First-principles data

hafnium cobalt phosphide Hf2Co12P7 in P-6, hexagonal, no spin / LAK (remark: doubtful: it includes the strain energy of another functional's geometry) / ΔE vs. the FM-initialized calculation 112.4 meV per Co atom
Co2OS in P-4m2, tetragonal, no spin / PBE+D2 (remark: doubtful: it includes the strain energy of another functional's geometry) / ΔE vs. the FM-initialized calculation 13.68 meV per Co atom
Co5Pd in Cm, no spin / r2SCAN meta-GGA (remark: doubtful: it includes the strain energy of another functional's geometry) / ΔE vs. the FM-initialized calculation 618.3 meV per Co atom
Co3Sn2S2 in R-3m, no spin / DFT (PBE) (remark: doubtful: it includes the strain energy of another functional's geometry) / ΔE vs. the FM-initialized calculation 22.38 meV per Co atom
intermetallic WCo2Al in Fm-3m, cubic, no spin / DFT (PBEsol) / ΔE vs. the FM-initialized calculation 56.86 meV per Co atom
cobalt disulfide in Pa-3, cubic, no spin / DFT (PBEsol) / ΔE vs. the FM-initialized calculation 7.09 meV per Co atom
cesium cobalt trichloride in P6_3/mmc, hexagonal, spins alternating (0001) planes / r2SCAN+rVV10 (remark: doubtful: it includes the strain energy of another functional's geometry) / ΔE vs. the FM-initialized calculation 337.4 meV per Co atom
intermetallic Co3Ag3Sn2 in R3m, rhombohedral, spins alternating (10-10) planes / WC (remark: doubtful: it includes the strain energy of another functional's geometry) / ΔE vs. the FM-initialized calculation -20.69 meV per Co atom
cobalt aluminide in R-3m, rhombohedral, spins alternating (0001) planes / DFT-LDA (remark: doubtful: it includes the strain energy of another functional's geometry) / ΔE vs. the FM-initialized calculation -1.29 meV per Co atom